DFT results

a fit to the RPA's screening (on r²SCAN's bands) gives CdI2-type magnesium iodide a range-separation parameter of 1.18 Å⁻¹. a fit to the RPA's screening (on r²SCAN's bands) predicts that CdBr (#164) has a range-separation parameter of 1.18 Å⁻¹. a fit to the RPA's screening (on r²SCAN's bands) gives zinc selenide (ZnSe) (#164) a range-separation parameter of 1.23 Å⁻¹. a fit to the RPA's screening (on r²SCAN's bands) predicts that K<sub>2</sub>MgCl<sub>4</sub> (#139) has a range-separation parameter of 1.28 Å⁻¹. a fit to the RPA's screening (on r²SCAN's bands) predicts that potassium tin tribromide (KSnBr<sub>3</sub>) (#148) has a range-separation parameter of 1.11 Å⁻¹. a fit to the RPA's screening (on r²SCAN's bands) gives Ba<sub>2</sub>ZnP<sub>2</sub> (#72) a range-separation parameter of 1.20 Å⁻¹.